Calculated properties

formula  system  theory  lowest optical phonon wavenumber at Γ [cm-1]
solid Sn3(Me)6S3  molecular crystal, space group P43212, 4 formula units per primitive cell  rev-vdW-DF2  12